Computed values

Q: What does HSE06 on r2SCAN geometries give for an O atom (bonded to 2 Ga and 1 Zn; 3.83 Å from the defect) at interstitial H (charge -1; as H on metal; nearest metals Ga at 1.6 Å, Zn at 1.8 Å, Ga at 2.9 Å, Ga at 3.2 Å and Zn at 3.2 Å) in amorphous gallium zinc oxide with an atomic Ga:Zn ratio of 2:1 (remark: such values missed their lab check; a learned potential made the glass; usually not the lowest form at this charge)?
A: The ¹⁷O quadrupole coupling C_Q (eQV_zz/h) is -5.04 MHz.

Task: estimate the RPBE//rev-vdW-DF2 result for HCOOH* → COOH* + H* on Mo(110) precovered with 2.9 (CH₃)₃CN/nm² (slab cell with a surface area of 1.75 nm²).
Answer: reverse activation barrier from the separately adsorbed products 0.72 eV